Calculated properties

formula & symmetry & case & functional & remark & ΔE_sub [eV] \\
\hline
magnesium germanium phosphide & I-42d & Cu_Mg center, sublattice concentration 1/10 & PBEsol & - & 1.49 \\
SnGe5 & P-4m2 & Al_Ge center (site 3 of 6), sublattice concentration 1/20 & SG4 & - & 0.36 \\
InAl5P4Sb2 & P3m1 & Sn substituting for Al (site 1 of 5), 1 in 15 & optB88-vdW & doubtful: it includes the strain energy of another functional's geometry & 1.91 \\
tetragonal SrTiO3 & I4/mcm & Pd substituting for Ti, 1 in 8 & PBEsol & - & 8.52 \\